## GaN [P6$_{3}$mc, No. 186], Be interstitial at a threading edge dislocation, Burgers vector 1/3⟨11-20⟩, line along [0001], glide plane (1-100), core structure: 5/7 ring, one defect per 10.4 Å of line
r²SCAN results
remark: this method missed its lab check in Si
defect–dislocation interaction energy, attraction counted as positive, Fermi energy 1.14 eV above the valence band edge: 4.04 eV
defect–dislocation interaction energy, attraction counted as positive, Fermi energy 1.99 eV above the valence band edge: 5.74 eV

## amorphous-phase Ta$_{2}$O$_{5}$, one Ne atom, at one cell's bottleneck, in a ring of 5 Ta and 5 O atoms, centred 1.82 Å from the nearest atom of the undisturbed glass, closest contact Ne to O 2.48 Å
r2SCAN+rVV10 results
remark: a learned potential made the glass; the top is approximate, as no saddle converged
length of the activated jump: 5.5 Å
largest net atomic displacement in the glass network on barrier crossing: 0.1 Å
hopping barrier for that one jump from its shallower minimum, using coarser settings: 0.43 eV
single-hop migration barrier from the deeper site (coarser settings): 0.55 eV

## reaction CoCp(CO)2* → CoCp(CO)* + CO* on Co/Si-terminated CoSi(100) precovered with 6.4 Cl per nm², 1.56 nm² cell
RPBE//rev-vdW-DF2 results
remark: the barrier may be too high, as the path starts above the reactants' lowest state
E$_{TS}$(covered) − E$_{TS}$(clean), both relative to the gas phase: 2.43 eV

## tetragonal SrTiO3 [I4/mcm], Cr on Ti's site, charge 0, spin 1, about C1 symmetry, nucleus: O with 1 Ti at 1.89 Å, 1 Cr at 2.01 Å and 2 Sr at 2.65 to 2.67 Å, 2.01 Å from the atom with the most spin
r2SCAN on HSE06 geometries results
remark: some of the distortion may be the host's own; in a test radical the isotropic part was over 25% off the all-electron value
isotropic ¹⁷O HFCC: 0.62 MHz
uniaxial hyperfine constant b of the oxygen-17 nucleus (A∥ = a + 2b): -1.39 MHz

## heavily doped SiGe (F-43m) with 3.12% substitution of Si by V ([V] = 7.3×10²⁰ cm⁻³), ordered alloy, periodic array of neutral dopants, at the undoped r2SCAN lattice, no spin-orbit coupling
HSE06 on r2SCAN geometries results
remark: not checked against measurements
L-valley offset from the conduction band edge in the undoped material: 0.427 eV
Δ(E$_{L}$ − E$_{c}$) of the L conduction valley on doping: 0.017 eV

## single oxygen vacancy near the interface between (100)-oriented orthorhombic HfO$_{2}$ and the amorphous SiO$_{2}$ beneath it, 5.7 Å into the orthorhombic HfO2 from interface 2, at a site bonded to 3 Hf
HSE06 results
remark: one site in one model; a nearby site is lower; a lower state of another sort isn't counted; this method missed its lab check
U_eff = E(q+1) + E(q−1) − 2E(q) at q = +1: 0.40 eV

## the gas-phase protolysis CrO2Cl2 + CH3OH → CrO2(CH3O)Cl + HCl
CCSD(T)//ωB97X-D3(BJ) results
remark: the same calculation in ωB97M-V missed its lab check on activation energies; its basis overbinds saddles with such heavy atoms, so the barrier is probably too low
298 K activation enthalpy for the singlet channel measured from the separated-reactant asymptote: 52.6 kJ mol⁻¹

## clean (10$\bar{1}$0)-oriented AlN surface, reaction AsH3(g) → AsH2* + H* (dissociative adsorption; AsH2 goes to the Al atom and H to the N atom) at two top atoms that face each other across a trough (bare Al and bare N), 1.23 nm² cell
r2SCAN+rVV10 results
remark: its k-points omit Γ, so the gap may be too wide
pre-reaction HOMO level of the slab relative to E$_{vac}$: -5.84 eV
energy of the slab's lowest unoccupied state relative to the vacuum level before reaction: -2.42 eV